First-principles data

ordered Sn0.125Si0.875C (#8), neutral carbon vacancy defect (site 8 of 8), 32-site supercell, all Δμ = 0 relative to the elemental phases by PET-OMAD-S+D3(BJ) (machine-learned potential) -> E_form 1.91 eV
ordered TiSi0.5Ge0.5 (#47), neutral silicon vacancy defect, 32-site supercell, all Δμ = 0 relative to the elemental phases by PET-OMat-S (machine-learned potential) -> E_form 1.78 eV
As3 In6 N2 Sb1 (#156), neutral arsenic vacancy defect (site 3 of 3), 36-site supercell, all Δμ = 0 relative to the elemental phases by PBE (remark: doubtful: it includes the strain energy of another functional's geometry) -> E_form 0.36 eV
In7PAs6 (R3), neutral P-on-In antisite (site 2 of 3), 28-atom cell, from the pure elements by r2SCAN+D3(BJ) (remark: doubtful: it includes the strain energy of another functional's geometry) -> E_form 2.68 eV
MoSi2C3 (P3m1), neutral C vacancy (site 2 of 6), 48-atom cell, from the pure elements by PBE -> E_form 3.22 eV
ordered KBr0.5Cl0.5 (#123), neutral lithium interstitial, 32-site supercell, all Δμ = 0 relative to the elemental phases by PET-OMat-S+D3(BJ) (machine-learned potential) -> E_form 0.45 eV
Ge2 O8 Si1 Sn1 (#12), neutral silicon-on-germanium antisite, 36-site supercell, all Δμ = 0 relative to the elemental phases by PBEsol (remark: doubtful) -> E_form -2.72 eV
ordered In0.6Ga0.4As (#8), neutral gallium-on-indium antisite (site 3 of 3), 30-site supercell, all Δμ = 0 relative to the elemental phases by vdW-DF-cx (remark: doubtful: it includes the strain energy of another functional's geometry) -> E_form -0.17 eV
Nb3CN2 (P-6m2), neutral Nb vacancy (next to 3 C and 3 N), 24-atom cell, from the pure elements by PBEsol -> E_form 4.49 eV
ordered Sc0.75Al0.25N (#12), neutral scandium vacancy defect (site 1 of 2), 32-site supercell, all Δμ = 0 relative to the elemental phases by LAK (remark: doubtful: it includes the strain energy of another functional's geometry) -> E_form 9.21 eV
GeSiO4 (Cmmm), neutral Ge-on-Si antisite, 24-atom cell, from the pure elements by PBEsol -> E_form 3.18 eV
ordered Ge1.5Sn1.5N4 (#5), neutral nitrogen vacancy defect (site 3 of 4), 28-site supercell, all Δμ = 0 relative to the elemental phases by PET-OMat-S+D3(BJ) (machine-learned potential) -> E_form 1.72 eV
Y2AlSi2 (C2/m), neutral Al vacancy, 35-atom cell, from the pure elements by PBE -> E_form 1.98 eV
aluminum arsenide, neutral aluminum vacancy defect, As-rich limit, 32-atom supercell by PET-OMat-S (machine-learned potential) -> E_form 3.20 eV
Mg2 O7 Zn5 (#160), neutral oxygen vacancy defect (site 6 of 7), 42-site supercell, all Δμ = 0 relative to the elemental phases by SevenNet-0+D3(BJ) (machine-learned potential) -> E_form 5.00 eV
hexagonal La2O3 (P-3m1), neutral O vacancy (4-fold site), 30-atom cell, La-rich by PBEsol -> E_form 0.81 eV
Al1 F7 Na2 Ni1 (#74), neutral aluminum vacancy defect, 44-site supercell, all Δμ = 0 relative to the elemental phases by PBEsol (remark: doubtful) -> E_form 12.05 eV
ordered Hf0.75Zr0.25O2 (#1), neutral hydrogen interstitial, 36-site supercell, all Δμ = 0 relative to the elemental phases by PBE (remark: doubtful: it includes the strain energy of another functional's geometry) -> E_form 2.54 eV
S3 Se1 Sn1 Ti1 (#156), neutral sulfur vacancy defect (site 2 of 3), in-plane strain: +1.6% biaxial, plane: (0001), cell size: 24 atoms, μi = μi(pure element) by PBE+rVV10L (remark: doubtful: it includes the strain energy of another functional's geometry) -> E_form 2.52 eV
Al1 As1 Ga1 N1 (#156), neutral aluminum-on-gallium antisite, 36-site supercell, all Δμ = 0 relative to the elemental phases by r2SCAN+D3(BJ) (remark: doubtful: it includes the strain energy of another functional's geometry) -> E_form -1.23 eV
rock salt lanthanum antimonide, neutral hydrogen interstitial, Sb-rich limit, 32-atom supercell by MACE-MPA-0 (machine-learned potential) -> E_form 0.47 eV
Al3 As1 Sb2 (#156), neutral aluminum vacancy defect (site 4 of 6), 36-site supercell, all Δμ = 0 relative to the elemental phases by PET-OMat-S (machine-learned potential) -> E_form 2.17 eV
ordered In0.2Ga0.8N (#82), neutral helium interstitial, 30-site supercell, all Δμ = 0 relative to the elemental phases by PBEsol -> E_form 2.05 eV
C6 Pb1 Si5 (#156), neutral lead-on-silicon antisite (site 5 of 5), 36-site supercell, all Δμ = 0 relative to the elemental phases by r²SCAN (remark: doubtful: it includes the strain energy of another functional's geometry) -> E_form 3.75 eV
TaSiC2 (P3m1), neutral C vacancy (next to 4 Ta), 32-atom cell, from the pure elements by MACE-MPA-0 (machine-learned potential) -> E_form 0.73 eV
copper gallium oxide (#33), neutral oxygen vacancy defect (site 2 of 2), 32-site supercell, all Δμ = 0 relative to the elemental phases by PBEsol -> E_form 2.74 eV
tetragonal lead titanate (#99), neutral titanium vacancy defect, 30-site supercell, all Δμ = 0 relative to the elemental phases by PBEsol -> E_form 13.28 eV
Al1 In1 N3 Sc1 (#156), neutral nitrogen vacancy defect (next to 3 In and 3 Sc), 24-site supercell, all Δμ = 0 relative to the elemental phases by revPBE (remark: doubtful: it includes the strain energy of another functional's geometry) -> E_form 2.26 eV
half-Heusler TiPtSn (F-43m), neutral Sn vacancy, 24-atom cell, from the pure elements by MACE-MPA-0 (machine-learned potential) -> E_form 3.43 eV
S2 Se2 Si1 Sn1 (#5), neutral silicon-on-tin antisite, biaxially strained by +3% in the (001) plane (tetragonal {110}), cell of 30 atoms, relative to the elemental phases by PBEsol -> E_form -0.44 eV
Hf1 Re2 (#194), neutral hafnium-on-rhenium antisite (site 2 of 2), Re-rich limit, 36-atom supercell by PBEsol -> E_form 1.70 eV
A15 Mo3Ga (#223), neutral molybdenum vacancy defect, Ga-rich limit, 32-atom supercell by PBE -> E_form 2.72 eV